glassy Ta₂O₅, reaction Ta-O + HF → Ta-F + H-O of one molecule with one Ta-O bond, at one 1.89 Å bond picked for a low product, with the attacked Ta bonded to 6 O, and the leaving O to 2 Ta at an angle of 151° to the bond, before the molecule comes by r2SCAN+rVV10 (remark: a learned potential made the glass) => QTAIM charge of the attacked Ta center 2.96 e, partial charge (Bader) on the leaving O -1.18 e
amorphous Ta3N5, reaction Ta-N + HF → Ta-F + H-N of one molecule with one Ta-N bond, at one 2.07 Å bond picked as typical, with the attacked Ta bonded to 5 N, and the leaving N to 3 Ta at angles of 103° and 121° to the bond, before the molecule comes by r2SCAN+rVV10 (remark: a learned potential made the glass) => QTAIM charge of the attacked Ta center 2.52 e, partial charge (Bader) on the leaving N -1.53 e